First-principles data

## rutile SnO2 in P42/mnm, Al on Sn's site
hybrid DFT (HSE06) results
distance between Al and its nearest neighbor O in the +2 charge state: 1.77 Å
displacement of Al from the lattice site in charge state +2: 0.37 Å
distance between Al and its nearest neighbor O in the +1 charge state: 1.81 Å
displacement of Al from the lattice site in charge state +1: 0.30 Å
distance between Al and its nearest neighbor O in the 0 charge state: 1.86 Å
displacement of Al from the lattice site in charge state 0: 0.18 Å

## cuprite (Cu2O), Al dopant on a Cu site (Al_{Cu})
DD-RSH-CAM results
remark: this charge state isn't settled
distance between Al and its nearest neighbor O in the +1 charge state: 1.74 Å
displacement of Al from the lattice site in charge state +1: 0.53 Å
distance between Al and its nearest neighbor O in the 0 charge state: 1.76 Å
displacement of Al from the lattice site in charge state 0: 0.52 Å

## rhombohedral BaO3Ti in No. 160, Al interstitial defect (Al_{i})
DD-RSH-CAM results
remark: this charge state isn't settled
distance between Al and its nearest neighbor O in the +3 charge state: 1.78 Å
distance between Al and its nearest neighbor O in the +2 charge state: 1.78 Å

## rutile GeO2 in No. 136, Al interstitial defect (Al_{i})
hybrid DFT (HSE06) results
remark: this charge state isn't settled
distance between Al and its nearest neighbor O in the +3 charge state: 1.75 Å

## ferroelectric LiNbO3, Al interstitial defect (Al_{i})
hybrid DFT (HSE06) results
remark: the guest may have taken a host atom's site
distance between Al and its nearest neighbor O in the +3 charge state: 1.90 Å
distance between Al and its nearest neighbor O in the +2 charge state: 1.90 Å
distance between Al and its nearest neighbor O in the +1 charge state: 1.82 Å

## polar orthorhombic O2Zr, Al interstitial defect (Al_{i})
DD-RSH-CAM results
distance between Al and its nearest neighbor O in the +3 charge state: 1.82 Å
distance between Al and its nearest neighbor O in the 0 charge state: 1.80 Å
distance between Al and its nearest neighbor O in the -1 charge state: 1.82 Å

## LiNbO3-type LiO3Ta, Al dopant on a Ta site (Al_{Ta})
DD-RSH-CAM results
remark: this charge state isn't settled
distance between Al and its nearest neighbor O in the +1 charge state: 1.75 Å
displacement of Al from the lattice site in charge state +1: 0.52 Å
distance between Al and its nearest neighbor O in the -2 charge state: 1.89 Å
displacement of Al from the lattice site in charge state -2: 0.03 Å

## alpha-TeO2 in P41212, Al on Te's site
hybrid DFT (HSE06) results
remark: this charge state isn't settled
distance between Al and its nearest neighbor O in the -1 charge state: 1.73 Å
displacement of Al from the lattice site in charge state -1: 0.48 Å
distance between Al and its nearest neighbor O in the -3 charge state: 1.76 Å
displacement of Al from the lattice site in charge state -3: 0.31 Å

## O3W in No. 14, Al interstitial defect (Al_{i})
hybrid DFT (HSE06) results
remark: this charge state isn't settled
distance between Al and its nearest neighbor O in the +3 charge state: 1.93 Å
distance between Al and its nearest neighbor O in the +2 charge state: 1.92 Å

## HfZrO4 in P-1, Al on Zr's site, an ordered alloy
DFT (r2SCAN) results
distance between Al and its nearest neighbor O in the +1 charge state: 1.82 Å
displacement of Al from the lattice site in charge state +1: 0.47 Å
distance between Al and its nearest neighbor O in the 0 charge state: 1.86 Å
displacement of Al from the lattice site in charge state 0: 0.36 Å